Simulation summary

We ran DFT-r2SCAN on monoclinic Pd₂Mg₂Si₃ in C2/m (remark: metallic, and in good metals electrons carry most of the heat) and found that its B/G is 2.65, its longitudinal speed of sound is 5.84 km/s, its shear wave velocity is 2.93 km/s, its Debye-averaged speed of sound is 3.28 km/s, its θ_Debye is 389 K and its κ_L,min is 1.0 W/(m K).
When monoclinic C₁₅H₁₁N₃O₄S in P2₁ is calculated with DFT-HSE06, the calculated E_g^dir is 2.31 eV and the bandgap calculated with spin–orbit coupling (SOC) is 2.31 eV.
We ran r2SCAN+U on monoclinic FeHP₂O₇ in P2₁/c and found that its shear modulus is 37.7 GPa, its modulus of elasticity is 82.8 GPa, its Poisson ratio is 0.10, its density ρ is 3.07 g/cm³, its inverse volume compressibility is 29.4 GPa and its A_U is 1.0.
When cubic ZnRbFr₂F₆ in Fm3̄m is calculated with DFT-r2SCAN, the average QTAIM charge of Fr is 0.94 e, the average QTAIM charge of Rb is 0.90 e, the average QTAIM charge of Zn is 1.70 e and the average QTAIM charge of F is -0.75 e.